Calculated properties

* InAl2PAs2 [P3m1]: r2SCAN bulk modulus 74 GPa
* zirconium germanate [Pmn21], with the lattice vectors of TiGeO4: HSE06 theoretical bandgap 4.52 eV